{"compound": "Si impurity at the hcp Ru (20-21)[1-210] symmetric tilt GB", "system": "1.39 at/nm² of solute", "method": "DFT (PBEsol)", "remark": "the same calculation in r2SCAN missed its lab check", "segregation energy from its most stable site in bulk Ru (negative if bound) (most stable site) [eV]": -0.68}